DFT results

Q: What does LC-ωPBE give for Cs$_{2}$NaLiZn$_{2}$Se$_{4}$ (C222)?
A: The theoretical direct gap E$_{g}$,dir is 7.474 eV, the modulus of rigidity (Hill average) is 17.62 GPa, the aggregate Young's modulus Y (VRH) is 43.64 GPa, the VRH Poisson's ratio is 0.239, the speed of sound (longitudinal, polycrystalline) is 3.322 km/s and the polycrystalline transverse sound velocity is 1.946 km/s.

Task: estimate the DD-RSH-CAM result for Zr$_{3}$S$_{2}$Se$_{4}$ (R3) (under uniaxial strain of -1% in the [0001] direction).
Answer: theoretical direct gap E$_{g}$,dir 1.914 eV

Task: estimate the M08-HX result for ordered Ga$_{0.5}$Al$_{0.5}$Sb (P3m1) (+2% [0001] uniaxial strain, lateral dimensions fixed).
Answer: theoretical direct gap E$_{g}$,dir 3.191 eV

Q: What does DD-r²SCANH give for RbTaSI$_{4}$ (C2)?
A: The theoretical direct gap E$_{g}$,dir is 2.777 eV.

Task: estimate the HISS result for Zn2Sn2As3Sb (C2) (-2.4% biaxial strain in the (001) plane).
Answer: theoretical direct gap E$_{g}$,dir 0.936 eV, elastic strain energy 11.49 meV per atom and half-trace of the in-plane stress tensor (compression negative) -2.955 GPa

Q: What does LDA give for Ag$_{2}$GaScS$_{4}$ (silver gallium scandium sulfide) (I$\bar{4}$) (using the Ag$_{2}$GaAlS$_{4}$ cell parameters)?
A: The theoretical direct gap E$_{g}$,dir is 1.881 eV.

Q: What does PBEsol give for Sc$_{2}$InAlN$_{4}$ (scandium indium aluminum nitride) (P4mm) (remark: doubtful: the gap is so narrow that the bands may be crossed or inverted)?
A: The theoretical direct gap E$_{g}$,dir is 0.355 eV.

Task: estimate the HSE06 result for Sr$_{3}$As$_{2}$ (strontium arsenide) (P$\bar{3}$m1) (using the Ca$_{3}$As$_{2}$ cell parameters).
Answer: theoretical direct gap E$_{g}$,dir 1.761 eV

Q: What does r²SCAN+SOC give for HgZnSTe (I2$_{1}$2$_{1}$2$_{1}$) (under uniaxial strain of +1.5% in the [001] direction)?
A: The theoretical direct gap E$_{g}$,dir is 0.524 eV.

Q: What does HSE06 give for In$_{2}$Ga$_{4}$AlN$_{7}$ (indium gallium aluminum nitride) (Imm2)?
A: The theoretical direct gap E$_{g}$,dir is 1.938 eV.

Q: What does HSE06 give for Cs2SrMg2S4 (C2/m)?
A: The theoretical direct gap E$_{g}$,dir is 3.753 eV.

Q: What does HSE06 give for PtGeSe (Pca2$_{1}$)?
A: The theoretical direct gap E$_{g}$,dir is 1.477 eV.